Computed values

According to GGA-PBEsol, CsPbSb (space group P63mc) has an orientationally averaged effective hole mass (harmonic average) of 0.309 m₀, a Voigt–Reuss–Hill shear modulus of 10.69 GPa, a Young's modulus (Voigt–Reuss–Hill average) of 27.23 GPa, an elastic constant C11 of 33.98 GPa and an elastic constant C12 of 15.31 GPa.

According to r²SCAN, La2NBi (space group #129) has a heat of formation of -1.53 eV atom⁻¹.

At the r2SCAN+D4 level, C5N4 (space group #161) shows a calculated Eg^dir of 6.151 eV.

According to HSE, MnNi12Ag3 (space group #123) has a calculated band gap Eg of 0.00 eV.